DFT results

amorphous SiO2 with 4.1×10¹⁴ OH/cm², (cyclopentadienyl)tris(dimethylamido)hafnium adsorbed, 1.45 nm² supercell
functional: optB88-vdW//r2SCAN+rVV10
remark: not checked against measurements; one patch of a glass that a learned potential made; the slab has a lower form
E_ads of the molecule (negative = bound): -1.51 eV

bare Ru(0001) surface, (1-ethyl-1,4-cyclohexadiene)(ethylbenzene)ruthenium adsorbed on a full inhibitor layer of butanethiol (bound by BuSH → C4H9S* + ½ H2; 5.7 per nm²), 1.57 nm² supercell
functional: r2SCAN+rVV10
remark: not checked against measurements
E_ads of the molecule (negative = bound): -0.57 eV

bare W(110), methoxo(methyl)bis(methylcyclopentadienyl)hafnium adsorbed on a full inhibitor layer of aniline (bound by aniline → C6H6N* + ½ H2; 2.0 per nm²), 1.48 nm² cell
functional: rev-vdW-DF2//r2SCAN+rVV10
remark: not checked against measurements
E_ads of the molecule (negative = bound): -0.93 eV

a-Si3N4 with 4.3 NH2/nm² and 4.3 NH/nm², H2O adsorbed on a full inhibitor layer of trichloro(propyl)silane (bound by Si(nPr)Cl3 + H* → SiC3H7Cl2* + HCl; 2.6 per nm²), 1.16 nm² supercell
functional: optB88-vdW//r2SCAN+rVV10
remark: r2SCAN+rVV10 missed its lab check on layers' densities and losses; one patch of a glass that a learned potential made; the slab has a lower form
E_ads of the molecule (negative = bound): -0.36 eV

clean (100) surface of TiN, MoCl5 adsorbed on a full inhibitor layer of 1,3-dimethylimidazol-2-ylidene (bound by IMe → C5H7N2* + ½ H2; 3.4 per nm²), less one molecule per cell,, 1.78 nm² supercell
functional: r2SCAN+rVV10
remark: not checked against measurements; its electronic state is in doubt
E_ads of the molecule (negative = bound): -5.93 eV